DFT results

formula  system  method  largest opposing on-site moment, absolute value inside the PAW augmentation sphere [Bohr magnetons]  largest absolute atomic moment inside the PAW augmentation sphere [Bohr magnetons]  calculated Eg at Γ (72-atom periodic sheet) [eV]
one Ne atom on free-standing monolayer 1H-MoS2 with a hole of one ring (three Mo and three S columns)  noncovalently adsorbed  HSE06-D3(BJ) on r2SCAN+rVV10 geometries  0.50  0.61  0.88